First-principles data

| Formula | Case | Functional | Wiberg bond index of the Si–C bond to the leaving group | Charge of the central Si in Knizia's intrinsic atomic orbital scheme [e] | q_IAO(leaving C) [e] |
|---|---|---|---|---|---|
| the second transition state in the aqueous cleavage of the Si-C bond of SiF3-C6H5 (a cluster model of a low-k film, as made or after a plasma) by acid hydrolysis with H3O⁺ | 3 further explicit waters, etchant at 1 mol/L, associative path; at this point: Si-C breaks and 2 H transfers | ωB97M-V/SMD//B3LYP-D4 | 0.58 | 1.96 | -0.55 |
| second transition state in the aqueous cleavage of the Si-C bond of Si(OH)F2-CH2SiH3 (a cluster model of SiC or SiCO) by H3PO4 | 3 further explicit waters, etchant at 1 mol/L, associative path; at this point: Si-C breaks and 2 H transfers | ωB97M-V/SMD//B3LYP-D4 | 0.52 | 1.93 | -1.10 |